| formula | system | functional | remark | minimum segregation energy over all sites, relative to a substitutional site in bulk Ru (negative if bound) [eV] |
|---|---|---|---|---|
| hcp-Ru STGB (11-21)[1-100] with F solute | A = 0.84 nm² per solute | RPBE | the same calculation in r2SCAN missed its lab check | -1.06 |